Simulation summary

Crystal, Case, Method, Remark, "Average energy of the next-to-lowest majority-spin Mo d band within the conduction band, from the valence band edge [eV]", E − EV at the bottom of the second-lowest majority-spin Mo d conduction-band level [eV], "top of the next-to-lowest majority-spin-channel Mo d band inside the conduction band, referenced to the VBM [eV]", Occupation of the second-lowest majority-spin Mo d level in the CB [%], Mo weight of the second-lowest majority-spin Mo d level in the CB [%]
MgZnO2 (Pmc21) with 12.5% of the Zn sites occupied by Mo (2.6×10²¹ cm⁻³), "ordered alloy, periodic neutral dopants, undoped r2SCAN lattice, site symmetry m, no SOC", LAK on r2SCAN geometries, "not checked against measurements; the host is distorted throughout the cell; another form is close in energy, and other methods may prefer it; the valence band edge is ill-defined", 5.64, 4.51, 7.46, 0.0, 40